Computed values

DFT (PBEsol) gives Br_S in HgFeC4N4S4 [I-4] (1 in 8) a density of states within about 0.4 eV of the Fermi level of 0.203 states/eV per atom, a spin polarisation near the Fermi level of -95.92 %, a net spin moment of the cell of 7 μB and a largest spin moment on one atom of 2.885 μB.

MS1 gives Ti4ZnAl11 [P4mm] a density of states within about 0.4 eV of the Fermi level of 0.345 states/eV per atom.

DFT (r2SCAN) predicts that Ni_Al (site 2 of 7) in MoAl4 [Cm] (1 in 24) has a density of states within about 0.4 eV of the Fermi level of 0.431 states/eV per atom.

DFT (LDA) predicts that V6Ge2P [P31m] has a density of states within about 0.4 eV of the Fermi level of 0.892 states/eV per atom.

hybrid DFT (HSE06) predicts that Pt_Ag in Ba4Ag2Ga [R-3m] (1 in 8) has a density of states within about 0.4 eV of the Fermi level of 0.665 states/eV per atom.

SOGGA predicts that Ti3B4 [C2/m] has a density of states within about 0.4 eV of the Fermi level of 0.410 states/eV per atom.

rev-vdW-DF2 predicts that Ba4PdAg3 [Pmm2] has a density of states within about 0.4 eV of the Fermi level of 0.666 states/eV per atom.

r2SCAN+rVV10 gives VCo2Ge [I4/mmm] a density of states within about 0.4 eV of the Fermi level of 0.573 states/eV per atom, a spin polarisation near the Fermi level of 97.69 % and a largest spin moment on one atom of 1.198 μB.

WC predicts that BaPdAlSi2 [I-4m2] has a density of states within about 0.4 eV of the Fermi level of 0.284 states/eV per atom.

DFT (PBEsol) gives Al_Ge^{0} in Sr2Au4Al3Ge [P-4m2] (40-atom cell) a density of states within about 0.4 eV of the Fermi level of 0.420 states/eV per atom.

DFT (PBEsol) gives V_S^{0} (3-fold site) in In5S8 [I-4m2] (26-atom cell) a density of states within about 0.4 eV of the Fermi level of 0.098 states/eV per atom.

DFT (r2SCAN) gives Sn_Ir in Cr3Ir [Pm-3n] (12.5% Sn) a density of states within about 0.4 eV of the Fermi level of 1.196 states/eV per atom.

vdW-DF2 gives Mo_Ti (site 1 of 7) in Ti13Nb3 [Amm2] (1 in 26) a density of states within about 0.4 eV of the Fermi level of 1.522 states/eV per atom.

rVV10 predicts that Sn substituting for Ta in 2H-TaS2 [P63/mmc] (1 in 8) has a density of states within about 0.4 eV of the Fermi level of 0.559 states/eV per atom.

DFT (PBEsol) predicts that Cd_Zn (site 1 of 3) in Ca2Au3Zn4Al [C222] (1 in 12) has a density of states within about 0.4 eV of the Fermi level of 0.420 states/eV per atom.

optB88-vdW gives Fe_Mn in TiW2Mn [F-43m] (1 in 8) a density of states within about 0.4 eV of the Fermi level of 0.665 states/eV per atom.

r2SCAN+SOC gives Si substituting for N (site 1 of 5) in InAl5N5As [P3m1] (1 in 15) a density of states within about 0.4 eV of the Fermi level of 0.062 states/eV per atom.

DFT (PBEsol) predicts that Zr6InAl [Pm-3] has a density of states within about 0.4 eV of the Fermi level of 1.110 states/eV per atom.

DFT (PBEsol) gives CuIn2Te4 [P-42m] a density of states within about 0.4 eV of the Fermi level of 0.604 states/eV per atom.

hybrid DFT (HSE06) predicts that Cr substituting for Mo in V5MoFe2 [I4/mmm] (1 in 4) has a density of states within about 0.4 eV of the Fermi level of 0.406 states/eV per atom.

DFT (r2SCAN) gives Nb_Zr (3-fold site) in Zr3GeN2 [P63/mmc] (1 in 18) a density of states within about 0.4 eV of the Fermi level of 0.335 states/eV per atom.

hybrid DFT (HSE06) predicts that Co2Hf3Si4 [C2/m] has a density of states within about 0.4 eV of the Fermi level of 0.385 states/eV per atom.

DFT (PBEsol) predicts that V_Rh^{0} (site 2 of 3) in W3Rh5 [Amm2] (32-atom cell) has a density of states within about 0.4 eV of the Fermi level of 0.780 states/eV per atom.

r2SCAN+D3(BJ)-ATM+SOC predicts that Ca_Ir^{0} in CaNb2Ir2 [I4/mmm] (25-atom cell) has a density of states within about 0.4 eV of the Fermi level of 0.641 states/eV per atom.